Simulation summary

| Formula | Space group | System | observed | Method | Remark | Electron affinity [eV] |
|---|---|---|---|---|---|---|
| rhombohedral KAsF6 (potassium hexafluoroarsenate) | #166 | (11-20) surface plane, 15.0 Å film | - | WC | - | 5.01 |
| Ag6TeO6 | R-3 | (11-20) surface, 10.3 Å film | - | r²SCAN | - | 4.65 |
| monoclinic Pb3SnS4 | #12 | (010) surface plane, 4.1 Å film | - | HSE03 | - | 3.02 |
| K2TlBr3 | Immm | (100) surface, 9.3 Å film | - | HSE | - | 1.35 |
| alpha-bismuth(III) telluride | - | atomically thin sheet, 1 layer | Bi2Te3 (R-3m): electron affinity = 5.2 eV | HSE | - | 4.32 |
| Pb3Sn2SeTe4 | I4/mmm | (100) surface, 4.5 Å film | - | GGA-PBEsol | - | 3.66 |
| Al2GeS | I-42d | (110) surface, 7.9 Å film | - | r²SCAN | - | 4.15 |
| rhombohedral Al4NP3 | #160 | (11-20) surface plane, 9.2 Å film | - | optB88-vdW | - | 4.41 |
| clinopyroxene NaScGe2O6 | - | (001) surface plane, 10.7 Å film | - | r²SCAN | - | 3.88 |
| tetragonal RbKCdO2 | #107 | (100) surface plane, 8.0 Å film | - | HSE | - | 1.21 |
| RbNaCdO2 | - | (001)-oriented slab, about 7 Å thick (on the ordered crystal's own axes), with Tl for the outermost Rb | - | LDA | - | 2.89 |
| rhombohedral Al2B4N5P | #146 | atomically thin sheet, 1 layer | - | HSE12s | doubtful | 3.19 |
| rhombohedral GeSi6C | #160 | (11-20) surface plane, 3.7 Å film | - | GGA-PBEsol | - | 4.51 |
| rhombohedral HfS2 (hafnium disulphide) | #166 | atomically thin sheet, 1 layer | - | rVV10 | - | 5.21 |
| hexagonal LaHBr2 | #194 | atomically thin sheet, 3 layers | - | rev-vdW-DF2 | - | 3.50 |
| PbCl2 (lead dichloride) | - | (001)-oriented slab, about 9 Å thick | - | HSE06@PBE | - | 3.08 |
| monoclinic LiPoO2Br | #11 | (010) surface plane, 4.1 Å film | - | GGA-PBEsol | - | 3.92 |
| Ag2TeS2Se | Cmc21 | (010) surface, 12.6 Å film | - | LDA | - | 4.45 |
| HfSn4SSe9 | - | sheet | - | LDA | doubtful | 5.85 |
| orthorhombic BaBF5 | #31 | (100) surface plane, 12.4 Å film | - | r²SCAN-L | - | 1.16 |
| trigonal Ga2TeS | #164 | atomically thin sheet, 1 layer | - | HSE06+D3 | doubtful | 3.53 |
| Mg2Cd2S3Te | R3m | (11-20) surface, 10.5 Å film | - | HSE12 | - | 3.53 |
| YF3 | P-3c1 | (0001) surface, 10.4 Å film | - | GGA-PBEsol | - | 1.43 |
| monoclinic Zr2Se3Te | #9 | atomically thin sheet, 2 layers | - | rVV10 | - | 5.22 |
| orthorhombic KTlSe3 | #36 | (110) surface plane, 6.0 Å film | - | TASK | - | 2.01 |
| RuInO4 | - | (001)-oriented slab, about 8 Å thick (on the ordered crystal's own axes) | - | HSE | not the ground state; doubtful | 5.17 |
| rhombohedral RbAu3Si | #160 | (11-20) surface plane, 10.2 Å film | - | TASK | - | 3.16 |
| monoclinic InPS2Se2 | #5 | (100) surface plane, 14.7 Å film | - | r²SCAN-L | - | 4.24 |
| trigonal RhTeBr | #156 | atomically thin sheet, 2 layers | - | MGGAC | doubtful | 4.21 |
| triclinic CuPbAsO4 | #2 | (001) surface plane, 15.0 Å film | - | WC | - | 4.73 |
| InAl3AsSb3 | Cm | (010) surface, 4.3 Å film | - | GGA-PBEsol | - | 3.77 |
| TiGeO4 | - | (100)-oriented slab, about 9 Å thick (on the ordered crystal's own axes), with Hf for the outermost Ti | - | r²SCAN | - | 3.62 |